{"compound": "In2TeS2", "space_group": "I41md", "method": "an optimally tuned hybrid (PBE-based, with a spin-orbit correction)", "min. direct gap minus E_g (optimally tuned hybrid DFT) [eV]": 0.00}
{"compound": "HfAl4C4", "space_group": "P-3m1", "system": "dilute H solute", "method": "r2SCAN meta-GGA", "C-site substitutional solution enthalpy of H [eV]": 0.66, "C-site substitutional solution enthalpy of H at solute saturation [eV]": 0.99, "ΔV per H-for-C substitution [Å³]": 1.4}
{"compound": "AlGaZnS4", "space_group": "I-4, no. 82", "method": "r2SCAN meta-GGA", "modulus of elasticity in shear [GPa]": 31, "Young's modulus of elasticity [GPa]": 78}
{"compound": "C2ONSF", "space_group": "Pca21, no. 29", "method": "r2SCAN+rVV10", "E_f [eV per atom]": -0.5}
{"compound": "Ga3Zn", "space_group": "Pm-3m, no. 221", "system": "(111)-oriented surface", "method": "r2SCAN meta-GGA", "remark": "on (111), N next to Zn, H to Ga", "DFT-r2SCAN reaction barrier for NH3 dissociation starting from the free molecule and clean surface [eV]": 1.05, "DFT-r2SCAN reaction barrier for NH3 dissociation from the adsorbed molecular precursor [eV]": 1.40, "transition-state energy E_TS for dissociative adsorption of NH3 (r²SCAN) [eV]": 1.054}
{"compound": "RbCu2Sb2", "space_group": "C2/m", "method": "r2SCAN meta-GGA", "ρ [g/cc]": 5.75, "signed distance to the hull of all other phases (positive above) [meV atom⁻¹]": 31, "crystal binding energy relative to isolated atoms [eV per atom]": 2.95, "density of states at the Fermi energy [per eV per atom]": 0.27}
{"compound": "perovskite potassium trifluorozincate", "space_group": "Pm-3m, no. 221", "method": "HSE06 hybrid DFT", "theoretical minimum direct energy gap [eV]": 8.06}
{"compound": "In5KS8", "space_group": "C2/m, no. 12", "method": "r2SCAN+rVV10", "E_f [eV per atom]": -0.9}
{"compound": "ScIrAl5", "space_group": "P4/mmm", "system": "(113) surface", "method": "r2SCAN meta-GGA", "workfunction [eV]": 4.3}
{"compound": "yttrium tritelluride", "space_group": "Cmcm, no. 63", "method": "vdW-DF3-opt2", "magnetic moment per atom [μB per atom]": 0.0}
{"compound": "Ga3Zr", "space_group": "I4/mmm, no. 139", "system": "(100)-oriented surface", "method": "r2SCAN meta-GGA", "workfunction [eV]": 4.2}
{"compound": "Ru3Si", "space_group": "P4/mmm", "method": "GGA-PBEsol", "compression modulus [GPa]": 308}